Calculated properties

Task: estimate the LDA + Kubo-Greenwood on PBEsol geometries result for randomly placed Ta atoms on Si sites in TaSi2 (P6222) (3.2 per 100 lattice sites, or 5% of the Si sites, atoms at rest, averaged over directions) (remark: not checked against measurements).
Answer: residual resistivity ρ0 116 uOhm cm and ratio of residual resistivity ρ0 to defect content 37 μΩ cm per % of sites